crystal  symmetry  functional  enthalpy of formation [eV atom⁻¹]
Rb₂HfTe₃  P2₁/c, No. 14  r²SCAN+rVV10  -1.18